{"formula": "Hf3Zn3N", "sg": "Fd-3m", "xc": "MS-PBEl", "N(E) within ~0.4 eV of EF [states/eV per atom]": 0.576}
{"formula": "Sn4Ge2S3Te3", "sg": "Pm", "case": "substitutional Bi impurity at the Te site (next to 6 Sn), 1 out of 6", "xc": "HSE06 hybrid DFT", "theoretical occupied-unoccupied gap [eV]": 0.000}
{"formula": "Pb3SSe2", "sg": "C2/c", "case": "substitutional Te impurity at the S site, 1 out of 6", "xc": "DSH", "theoretical largest gap near EF [eV]": 0.754, "theoretical occupied-unoccupied gap [eV]": 0.754}
{"formula": "Ti3Co2Al3", "sg": "P-62m", "case": "neutral Ti-on-Co antisite, 24-atom cell", "xc": "HISS", "N(E) within ~0.4 eV of EF [states/eV per atom]": 0.462}